Computed values

compound; system; method; remark; result
bare anatase TiO2(101); "Cl atom (bonded to Hf, and to Ti of the surface; one of 3 alike) of intact adsorbed HfCl4, coverage 0.86 per nm²"; PBEsol ΔSCF on r2SCAN+rVV10 geometries; not checked against measurements; Cl 2p3/2 XPS chemical shift referenced to the Cl atom bonded to Hf in the free HfCl₄ molecule -2.28 eV
clean Cu(111) surface; Cl atom (bonded to Si) of intact adsorbed SiCl3, adsorbed at a surface density of 1.14 × 10¹⁴ per cm²; r2SCAN ΔSCF on r2SCAN+rVV10 geometries; not checked against measurements; "Cl 2p3/2 binding energy shift relative to Cl bonded to H in gas-phase HCl (work function of the adsorbate-free surface added) -3.46 eV; Cl 2p3/2 BE shift, initial-state part (adsorbate-free surface WF added, reference: Cl bonded to H in gas-phase HCl) -0.08 eV; electronic relaxation part of the work-function-corrected chlorine 2p3/2 XPS shift vs. Cl attached to H in HCl vapour (Φ of the adsorbate-free surface added) -3.38 eV"
pristine C54 TiSi₂(001); "Cl atom (bonded to Ti of the surface; one of 3 alike) of reacted InCl3 (split into In (on Si) and 3 × Cl (on Ti)), adsorbed at a surface density of 0.64 × 10¹⁴ per cm²"; r2SCAN ΔSCF on r2SCAN+rVV10 geometries; "not checked against measurements; the thin slab distorts; the surface is metastable, as it has a lower form; other products may be lower"; "Cl 2p3/2 binding energy shift relative to Cl bonded to In in gas-phase InCl₃ (work function of the adsorbate-free surface added) -3.83 eV; Cl 2p3/2 BE shift, initial-state part (adsorbate-free surface WF added, reference: Cl bonded to In in gas-phase InCl₃) -1.31 eV; electronic relaxation part of the work-function-corrected chlorine 2p3/2 XPS shift vs. Cl attached to In in InCl₃ vapour (Φ of the adsorbate-free surface added) -2.52 eV"
clean Co(0001) surface; "Cl atom (in Cl3OW; bonded to W) of reacted WOCl4 (split into Cl3OW (on Co) and Cl (on Co)), adsorbed at a surface density of 1.19 × 10¹⁴ per cm²"; r2SCAN ΔSCF on r2SCAN+rVV10 geometries; "not checked against measurements; other products may be lower"; "Cl 2p3/2 binding energy shift relative to Cl bonded to W in gas-phase WOCl₄ (work function of the adsorbate-free surface added) -2.82 eV; Cl 2p3/2 BE shift, initial-state part (adsorbate-free surface WF added, reference: Cl bonded to W in gas-phase WOCl₄) -0.76 eV; electronic relaxation part of the work-function-corrected chlorine 2p3/2 XPS shift vs. Cl attached to W in WOCl₄ vapour (Φ of the adsorbate-free surface added) -2.06 eV"
TiN(111) with NH adsorbed at 100% of the lattice positions that the next N atoms would occupy; "Cl atom (in ClF, which has no bond to the surface; bonded to F; accepting 2 H bonds from N) of reacted ClF3 (split into ClF2 (on Ti) and F (on Ti)), adsorbed at a surface density of 1.08 × 10¹⁴ per cm²"; r2SCAN ΔSCF on r2SCAN+rVV10 geometries; "not checked against measurements; an idealized termination; other products may be lower; a charge-transfer final state, so the main line may lie higher"; "XPS chemical shift of Cl 2p3/2 vs. Cl bonded to 3 F in ClF₃(g) (adsorbate-free surface work function added) -11.41 eV; final-state (FS) term of the Cl 2p3/2 CLS (ref. Cl bound to 3 F in ClF₃ gas, adsorbate-free surface WF added) -4.94 eV"
unpassivated diamond (100) 2×1 with symmetric dimers; Cl atom (bonded to Hf, and to C of the surface) of intact adsorbed HfCl4, adsorbed at a surface density of 0.99 × 10¹⁴ per cm²; HSE06 ΔSCF on r2SCAN+rVV10 geometries; "not checked against measurements; a lower magnetic state wasn't used"; Cl 2p3/2 XPS chemical shift referenced to the Cl atom bonded to Hf in the free HfCl₄ molecule -0.29 eV
Ir(111) with a quarter monolayer of O adsorbed at fcc hollows in a (2×2) pattern; Cl atom (bonded to Ir of the surface) of reacted NbCl5 (split into Cl4Nb (on Ir and O) and Cl (on Ir)), adsorbed at a surface density of 0.98 × 10¹⁴ per cm²; PBEsol ΔSCF on r2SCAN+rVV10 geometries; "not checked against measurements; other products may be lower"; ΔEB(Cl 2p3/2) + Φ(adsorbate-free surface), relative to the average over 5 Cl bonded to Nb in gaseous NbCl₅ -3.14 eV
bare θ-TaN(0001), ending in Ta; Cl atom (bonded to 3 Ta of the surface) of reacted MoO2Cl2 (split into ClMo (on Ta), 2 × O (on Ta) and Cl (on Ta)), adsorbed at a surface density of 1.12 × 10¹⁴ per cm²; RPBE ΔSCF on r2SCAN+rVV10 geometries; "not checked against measurements; the surface is metastable, as it has a lower form; other products may be lower"; Cl 2p3/2 binding energy shift relative to Cl bonded to Mo in gas-phase MoO₂Cl₂ (work function of the adsorbate-free surface added) -1.35 eV
hydroxylated (010) face of beta-Ga₂O₃ bearing 5.8 terminal and 5.8 bridging OH groups per square nanometer; "Cl atom (in Cl3Ti; bonded to Ti; accepting an H bond from O) of the adsorbed product of the step O-H* + TiCl4 → O-TiCl3* + HCl, adsorbed at a surface density of 0.73 × 10¹⁴ per cm²"; r2SCAN ΔSCF on r2SCAN+rVV10 geometries; "not checked against measurements; the product may have lower forms"; "Cl 2p3/2 XPS chemical shift referenced to the Cl atom bonded to Ti in the free TiCl₄ molecule -2.03 eV; initial-state term of ΔEB(Cl 2p3/2) relative to Cl attached to Ti in TiCl₄ gas -0.89 eV; final-state effect on the Cl 2p3/2 core-electron binding energy shift from Cl bonded to Ti in gaseous TiCl₄ -1.14 eV"
β-Si₃N₄ (0001) with surface densities of 6.0 nm⁻² for NH₂ and 6.0 nm⁻² for NH; Cl atom (bonded to Ta) of intact adsorbed TaCl5, adsorbed at a surface density of 0.67 × 10¹⁴ per cm²; HSE06 ΔSCF on r2SCAN+rVV10 geometries; "not checked against measurements; a bond of the surface opens"; Cl 2p3/2 BE shift from the 5-atom average of Cl bonded to Ta in gas-phase TaCl₅ -4.54 eV
hydroxylated α-Al2O3(0001), with 5.1 terminal OH and 5.1 bridging OH per nm²; "Cl atom (in ClH2Si; bonded to Si; accepting an H bond from O) of reacted SiH2Cl2 (split into ClH3OSi (with OH from the slab, with no bond to the surface) and Cl (on Al)), coverage 0.73 per nm²"; r2SCAN ΔSCF on r2SCAN+rVV10 geometries; "not checked against measurements; other products may be lower"; "Cl 2p3/2 XPS chemical shift referenced to the Cl atom bonded to Si in the free SiH₂Cl₂ molecule -1.19 eV; initial-state term of ΔEB(Cl 2p3/2) relative to Cl attached to Si in SiH₂Cl₂ gas -0.33 eV; final-state effect on the Cl 2p3/2 core-electron binding energy shift from Cl bonded to Si in gaseous SiH₂Cl₂ -0.86 eV"
Si₀.₅Ge₀.₅(100) with Si–OH and Ge–H on every dimer, alternating sides along the dimer row; "Cl atom (bonded to B; one of 3 alike) of intact adsorbed BCl3, adsorbed at a surface density of 0.82 × 10¹⁴ per cm²"; r2SCAN ΔSCF on r2SCAN+rVV10 geometries; "not checked against measurements; one random arrangement of the alloy"; "Cl 2p3/2 XPS chemical shift referenced to the Cl atom bonded to B in the free BCl₃ molecule -3.06 eV; initial-state term of ΔEB(Cl 2p3/2) relative to Cl attached to B in BCl₃ gas -1.23 eV; final-state effect on the Cl 2p3/2 core-electron binding energy shift from Cl bonded to B in gaseous BCl₃ -1.83 eV"